* ordered Na0.5Li0.5Ta0.5Nb0.5O3 [R3, rhombohedral], 1:1 superlattice: DFT (r2SCAN) CBM effective mass 1.31 m_0
* ordered GeS0.5Te0.5 [Cm, monoclinic]: LAK CBM effective mass 0.12 m_0
* AlInN3Y [P3m1, trigonal]: mBJ CBM effective mass 0.56 m_0
* ordered In0.5Al0.5As0.25P0.5Sb0.25 [Pm, monoclinic]: DFT (LDA) CBM effective mass 0.08 m_0
* AlGaP2 [P-4m2], 4 + 4 superlattice: revPBE CBM effective mass 0.37 m_0
* ordered CuTa0.5Nb0.5O3 [R32, rhombohedral], 2:2 superlattice: DFT (LDA) CBM effective mass 0.56 m_0
* LiCuTa2O6 [R-3], 2 + 2 superlattice: DFT (r2SCAN) CBM effective mass 0.64 m_0
* anti-Ruddlesden–Popper Ca4As2O [I4/mmm]: PW91 CBM effective mass 0.25 m_0
* zincite (zinc oxide): PBEsol+D3(BJ) CBM effective mass 0.12 m_0 [lab value: electron mass 0.27 m_e (mean value)]
* ordered AlAs0.5P0.5 [P-4m2, tetragonal]: DFT-PBE (remark: doubtful) CBM effective mass 0.33 m_0
* ordered SnS0.5Se0.5 [Pmn2_1, orthorhombic]: rVV10 CBM effective mass 0.19 m_0
* CdHgS2 [Pmn21]: PW91 CBM effective mass 0.05 m_0
* gadolinium scandate [P3m1, trigonal], 1:1 superlattice: DFT (r2SCAN) CBM effective mass 1.02 m_0
* ordered Ba0.5Sr0.5O2 [C2/m, monoclinic], 2:2 superlattice: DFT-PBEsol CBM effective mass 1.10 m_0
* BaHfO6SnSr [F-43m, cubic], 1:1 superlattice: DFT (LDA) CBM effective mass 0.35 m_0
* CaCdCl2H2O2 [P3m1, trigonal], 1:1 superlattice: r2SCAN+D3(BJ) CBM effective mass 0.47 m_0
* ordered Cs0.5Rb0.5Br [P4/mmm, tetragonal], 1:1 superlattice: DFT (r2SCAN) CBM effective mass 0.33 m_0
* CdPb3Se4 [C2/m, monoclinic]: DFT-PBEsol (remark: doubtful) CBM effective mass 0.18 m_0
* ordered Sn0.5Ge0.5Se0.5Te0.25S0.25 [Pm, monoclinic], 2:2 superlattice: DFT (LDA) CBM effective mass 0.23 m_0
* CaMg2Sb2 [P-3m1, trigonal]: DFT-PBE CBM effective mass 0.30 m_0
* B4 magnesium selenide: BLYP+D3 CBM effective mass 0.20 m_0
* MgZnSe2 [Pmc21], 3 + 3 superlattice: BLYP+D3 CBM effective mass 0.16 m_0
* ordered MoSTe0.5Se0.5 [R3m, rhombohedral], 1:1 superlattice: r2SCAN+rVV10 CBM effective mass 0.65 m_0
* Al2O3 [Cmc21]: DFT-PBEsol CBM effective mass 0.44 m_0